Computed values

We ran DFT (r2SCAN) on the ε-diiron nitride (112̄1) surface (N-terminated, with 3 Fe beneath and, on the other side, terminated by 3 Fe, with 2 N beneath) and found that its mean surface energy is 1.16 J/m² and its mean tensile surface stress averaged over directions is 2.1 N/m.
We ran DFT (r2SCAN) on the (001) surface of YbPd2Si2 [I4/mmm] (ending in Yb over Si and, on the other side, ending in Si over 2 Pd) and found that its mean surface energy is 1.57 J/m² and its mean tensile surface stress averaged over directions is 0.1 N/m.
When the (100) surface of cubic Laves phase YCo2 [Fd-3m] (ending in 2 Co over Y and, on the other side, ending in Y over 2 Co) is calculated with DFT (r2SCAN), the mean surface energy is 1.67 J/m² and the mean tensile surface stress averaged over directions is 2.9 N/m.
When the Al₃AuFe₂ (001) surface [P4/mmm, tetragonal] (Al-terminated, with Fe beneath and, on the other side, Au-terminated, with Al beneath) is calculated with DFT (r2SCAN), the mean surface energy is 1.17 J/m² and the mean tensile surface stress averaged over directions is 2.4 N/m.
We ran r2SCAN+rVV10 on the Sn₂ZnMgAs₄ (110) surface [I4̄, tetragonal] (ZnSnAs₂-terminated, with As beneath and, on the other side, As-terminated, with MgSn beneath) and found that its mean surface energy is 0.77 J/m² and its mean tensile surface stress averaged over directions is 0.6 N/m.
We ran DFT (r2SCAN) on the Ga₃Ba₃Si (011) surface [Imm2, orthorhombic] (Ba-terminated, with Ba, Ga and Si beneath and, on the other side, Ba-terminated, with Ga and Ga beneath) and found that its mean surface energy is 0.74 J/m² and its mean tensile surface stress averaged over directions is 0.6 N/m.
We ran DFT (r2SCAN) on the InZrPt₂ (111) surface [Fm3̄m, cubic] (In-terminated, with Pt beneath and, on the other side, Pt-terminated, with Zr beneath) and found that its mean surface energy is 1.41 J/m² and its mean tensile surface stress averaged over directions is 1.4 N/m.
We ran DFT (r2SCAN) on the IrUSi₃ (001) surface [I4mm, tetragonal] (U-terminated, with Si beneath and, on the other side, Ir-terminated, with 2 Si beneath) and found that its mean surface energy is 1.88 J/m² and its mean tensile surface stress averaged over directions is 0.7 N/m.
When the Al₃ZnSc₃Ge₂ (112̄0) surface [P6̄2m, hexagonal] (terminated by 2 Al, with ZnGe₂ beneath and, on the other side, Al-terminated, with 2 Sc beneath) is calculated with DFT (r2SCAN), the mean surface energy is 1.28 J/m² and the mean tensile surface stress averaged over directions is 1.1 N/m.
When the Pt₂LaSr (100) surface [Amm2, orthorhombic] (LaPt-terminated, with SrPt beneath and, on the other side, SrPt-terminated, with LaPt beneath) is calculated with DFT (r2SCAN), the mean surface energy is 0.93 J/m² and the mean tensile surface stress averaged over directions is 0.9 N/m.
We ran DFT (r2SCAN) on the V₅P₃ (0001) surface [P6₃/mcm, hexagonal] (V₃P₃-terminated, with 2 V beneath and, on the other side, terminated by 2 V, with V₃P₃ beneath) and found that its mean surface energy is 1.64 J/m² and its mean tensile surface stress averaged over directions is 2.3 N/m.
We ran DFT (r2SCAN) on the Ti₂ZrScAs₂ (101) surface [I4mm, tetragonal] (Ti-terminated, with Zr beneath and, on the other side, Sc-terminated, with As beneath) and found that its mean surface energy is 1.91 J/m² and its mean tensile surface stress averaged over directions is 1.6 N/m.
When the (001) surface of Sc11Si10 [I4/mmm] (ending in Sc4Si8 over 4 Sc and, on the other side, ending in 4 Sc over Si) is calculated with DFT (r2SCAN), the mean surface energy is 1.43 J/m² and the mean tensile surface stress averaged over directions is 0.8 N/m.
We ran DFT (r2SCAN) on the Bi₁₁Ba₁₃O₃₆ (1̄21) surface [P1̄, triclinic] (terminated by Ba₂O (out of Ba₁₂O₁₀), with O beneath and, on the other side, terminated by Ba₁₀O₉ (out of Ba₁₂O₁₀), with O beneath) and found that its mean surface energy is 0.74 J/m² and its mean tensile surface stress averaged over directions is 0.1 N/m.
When the CuLaSb₂ (001) surface [P4/nmm, tetragonal] (terminated by 2 Sb, with La beneath and, on the other side, La-terminated, with Sb beneath) is calculated with r2SCAN+rVV10, the mean surface energy is 1.23 J/m² and the mean tensile surface stress averaged over directions is -0.6 N/m.
We ran DFT (r2SCAN) on the ZnNa₂Ge₂S₆ (001) surface [Cc, monoclinic] (terminated by a half-occupied layer of Ge, with Na beneath and, on the other side, terminated by a half-occupied layer of Ge, with S beneath) and found that its mean surface energy is 0.54 J/m² and its mean tensile surface stress averaged over directions is 0.2 N/m.